According to DFT-PBEsol, BNbO4 (space group F-43m, #216) has a ΔEf of -2.53 eV per atom.
According to PET-OMat-S (machine-learned potential), Ir2AgPt3Ni2Al8 (space group Amm2, #38) (remark: doubtful: it relaxed to a cell whose proportions differ from the given one's by over 8%) has a ΔEf of -0.73 eV per atom.
At the DFT-r2SCAN level, Bi4Se4ICl3 (space group Pm, #6) shows a ΔEf of -0.70 eV per atom.
At the DFT-HSE06 level, LaTaN2O (space group Pmc2_1, #26) shows a ΔEf of -2.08 eV per atom.
At the rSCAN level, aluminium sulfide (Al2S3) (space group R-3c, #167) shows a ΔEf of -1.23 eV per atom. In experiments on Al2S3 (P61), the formation enthalpy is -172.9 kcal/mol, or -1.5 eV/atom (298 K, combustion microbomb calorimetry).
According to SG4, RuRh3 (space group P63/mmc) has a ΔEf of 0.04 eV per atom.
At the rVV10 level, an ultrathin sheet of LaTe2S (space group Cmcm, #63) (1 layer) shows a ΔEf of -1.28 eV per atom.
According to DFT-r2SCAN, K3ScTa2O9 (space group P-3m1, #164) has a ΔEf of -2.67 eV per atom.